Calculated properties

## MeSO3H adsorbed on dried amorphous SiO2, with strained, exposed Si and 1.4 free OH per nm², not dissociated, surface concentration 0.69E14 cm-2
r2SCAN+rVV10 results
remark: one small patch, and a learned potential made the glass; the surface is metastable, as it has a lower form; at best metastable, as a reacted form is lower in r2SCAN+rVV10
deformation energy of the surface: 1.23 eV
adsorbate deformation energy: 0.63 eV
adsorbate-surface interaction energy relative to the deformed fragments: -3.19 eV
nonlocal vdW term of the adsorption energy: -0.32 eV